DFT results

Compound & Case & Functional & Remark & Result \\
\hline
aminated (001) surface of monoclinic HfO$_2$ with bridging NH$_2$ and OH densities of 3.8 and 3.8 nm⁻², respectively & reaction C4H9S* → C4H8 + S* + H* at a full inhibitor layer of butanethiol (bound by BuSH + NH2* → C4H9S* + NH3; 3.8 per nm²), lateral cell area: 1.06 nm² & r2SCAN+rVV10 & this method missed its lab check on layers' densities and losses; a higher saddle may lie on the way; other bonds change too; the slab has a lower form & activation energy (E$_{act}$) 3.03 eV \\
amorphous Al$_2$O$_3$ surface bearing 7.2 OH groups per nm² & reaction [C6H5N]H* + ZnEt2 → [C6H5N]ZnEt* + C2H6 (ZnEt2 = diethylzinc) at a full inhibitor layer of aniline (bound by aniline + OH* → C6H6N* + H2O; 4.5 per nm²), less one molecule per cell,, supercell area 1.11 nm², p$_{gas}$ = 10 Pa & transition-state theory on HSE06-D3(BJ)//r2SCAN+rVV10 & not checked against measurements; an unconfirmed saddle; crowded by its periodic images; one patch of a glass that a learned potential made; the slab has a lower form; with estimated vibrations & base-10 logarithm of the unimolecular rate constant from the adsorbed state in s⁻¹ at 250 °C -2.7 \\
amorphous SiO2 with 4.1 OH per nm² & reaction [C6H5O3P]H* + MoO2Cl2 → [C6H5O3P]MoO2Cl* + HCl at a full inhibitor layer of phenylphosphonic acid (bound by PhPO3H2 + OH* → PC6H6O3* + H2O; 3.4 per nm²), 1.45 nm² cell, gas at 10 Pa & transition-state theory on HSE06-D3(BJ)//r2SCAN+rVV10 & not checked against measurements; one patch of a glass that a learned potential made; the slab has a lower form; with estimated vibrations & Arrhenius activation energy for reaction from the adsorbed state (400 °C) 1.33 eV; base-10 logarithm of the unimolecular rate constant from the adsorbed state in s⁻¹ at 400 °C 3.3; log10 of the fraction of impinging molecules that react at 400 °C -6.2 \\
pristine (100) surface of TiN & reaction [CH3O]* + Mo(CO)6 → [CH3O]Mo(CO)5* + CO at a full inhibitor layer of trimethoxy(propyl)silane (bound by Si(nPr)(OMe)3 → SiC5H13O2* + CH3O*; 1.7 per nm²), supercell area 1.78 nm², p$_{gas}$ = 10 Pa & transition-state theory on r2SCAN+rVV10 & not checked against measurements; an unconfirmed saddle; with estimated vibrations & Arrhenius activation energy for reaction from the adsorbed state (250 °C) 1.08 eV; log10(ν / s⁻¹) of the reaction out of the adsorbed state at 250 °C 13.1; base-10 logarithm of the unimolecular rate constant from the adsorbed state in s⁻¹ at 250 °C 2.7; log10 of the backward rate constant (s⁻¹) at 250 °C 8.8; log10 of the fraction of impinging molecules that react at 250 °C -9.9 \\
clean Mo(110) surface & reaction MoO2Cl2 → MoO2Cl* + Cl* at a full inhibitor layer of CF3C2H4SH (bound by CF3C2H4SH → C3H4SF3* + ½ H2; 5.9 per nm²), supercell area 1.54 nm², p$_{gas}$ = 10 Pa & transition-state theory on r2SCAN+rVV10 & not checked against measurements; from a constrained structure, not a true saddle; the inhibitors move aside, over an unknown barrier; the rate leaves out the wait in a deeper state, so may be far too fast; the top may be a constrained point on the way into the layer; with estimated vibrations & Arrhenius activation energy for reaction from the adsorbed state (400 °C) 3.04 eV; log10(ν / s⁻¹) of the reaction out of the adsorbed state at 400 °C 12.2; base-10 logarithm of the unimolecular rate constant from the adsorbed state in s⁻¹ at 400 °C -10.6; log10 of the backward rate constant (s⁻¹) at 400 °C -25.0; log10 of the fraction of impinging molecules that react at 400 °C -25.7 \\
bare Ru(0001) & RuO4 adsorbed on a full inhibitor layer of 1-octanethiol (bound by OctSH → C8H17S* + ½ H2; 5.7 per nm²), less one molecule per cell,, 1.57 nm² cell & transition-state theory on optB88-vdW//r2SCAN+rVV10 & not checked against measurements; its electronic state is in doubt; the reference layer relaxed to a lower form; with estimated vibrations & Arrhenius E$_a$ for molecular desorption at 250 °C 3.72 eV; log10(k$_{des}$/s⁻¹) for molecular desorption at 150 °C -26.6; log10(k$_{des}$/s⁻¹) for molecular desorption at 250 °C -18.1; log10(k$_{des}$/s⁻¹) for molecular desorption at 350 °C -12.4 \\
amorphous Si$_3$N$_4$ with surface densities of 4.3 NH$_2$ and 4.3 NH per nm² & reaction N-H* + HfCp(NMe2)3 → N-Hf(NMe2)3* + CpH (HfCp(NMe2)3 = (cyclopentadienyl)tris(dimethylamido)hafnium), lateral cell area: 1.16 nm² & HSE06-D3(BJ)//r2SCAN+rVV10 & r2SCAN+rVV10 missed its lab check on barriers; a lower, reacted state exists; crowded by its periodic images; its edge-sharing tetrahedra may be unusually reactive; one patch of a glass that a learned potential made; the slab has a lower form & activation energy E$_a$ referenced to the adsorbed state 1.27 eV \\
clean W(110) surface & reaction HfCl4 → HfCl3* + Cl* at a full inhibitor layer of CF3C2H4SH (bound by CF3C2H4SH → C3H4SF3* + ½ H2; 6.1 per nm²), supercell area 1.48 nm², p$_{gas}$ = 10 Pa & transition-state theory on rev-vdW-DF2//r2SCAN+rVV10 & not checked against measurements; a higher saddle may lie on the way; a product has no bond to the surface, and might desorb; an inhibitor lifts off the surface, over an unknown barrier; from a constrained structure, not a true saddle; includes a rearrangement of the surface; the inhibitors move aside, over an unknown barrier; the top may be a constrained point on the way into the layer; with estimated vibrations & log10 of the backward rate constant (s⁻¹) at 250 °C -11.2 \\
clean Cu(111) surface & reaction SiMe2Cl2 → SiC2H6Cl* + Cl* (SiMe2Cl2 = dichlorodimethylsilane), lateral cell area: 0.88 nm² & rev-vdW-DF2//r2SCAN+rVV10 & r2SCAN+rVV10 missed its lab check on barriers & activation energy E$_a$ referenced to the adsorbed state 0.90 eV; ΔE‡ relative to the separated reactants 0.51 eV \\
(0001) facet of wurtzite-type ZnO bearing 5.6 bridging hydroxyl (OH) groups per square nanometer & reaction O-H* + Ru(EtCp)2 → O-Ru(EtCp)* + EtCpH (Ru(EtCp)2 = bis(ethylcyclopentadienyl)ruthenium) at a full inhibitor layer of butanethiol (bound by BuSH + OH* → C4H9S* + H2O; 5.5 per nm²), less one molecule per cell,, supercell area 1.44 nm², p$_{gas}$ = 10 Pa & transition-state theory on rev-vdW-DF2//r2SCAN+rVV10 & not checked against measurements; from a constrained structure, not a true saddle; the polar slab has an unscreened field; with estimated vibrations & Arrhenius activation energy for reaction from the adsorbed state (250 °C) 4.72 eV; base-10 logarithm of the unimolecular rate constant from the adsorbed state in s⁻¹ at 250 °C -32.6; log10 of the fraction of impinging molecules that react at 250 °C -47.0 \\
amorphous MoO3 with 4.1 OH per nm² (a model of molybdenum's native oxide) & Mo(C6H6)2 adsorbed, 1.46 nm² cell & rev-vdW-DF2//r2SCAN+rVV10 & not checked against measurements; a structure isn't fully relaxed; one patch of a glass that a learned potential made & adsorption energy for molecular (undissociated) adsorption, negative if favorable -2.05 eV \\
model of the native oxide film on cobalt, wurtzite CoO(0001) with bridging OH at a surface density of 5.7 nm⁻² & reaction MoO2Cl2 → MoO2Cl* + Cl* at a full inhibitor layer of acetylacetone (enol) (bound by Hacac + OH* → C5H7O2* + H2O; 2.8 per nm²), supercell area 1.40 nm², p$_{gas}$ = 10 Pa & transition-state theory on optB88-vdW//r2SCAN+rVV10 & not checked against measurements; a lower path may exist; from a constrained structure, not a true saddle; its electronic state is in doubt; the product can fall back, so it assumes a further step that takes 1 s; the top may be a constrained point on the way into the layer; this method nearly closes the oxide's gap; with estimated vibrations & log10 of the net rate per site in s⁻¹ at 250 °C, for this reaction in the absence of competing ones -4.2; log10 of the net rate per site in s⁻¹ at 400 °C, for this reaction in the absence of competing ones -2.6; log10 of the net rate per site in s⁻¹ at 550 °C, for this reaction in the absence of competing ones -2.0 \\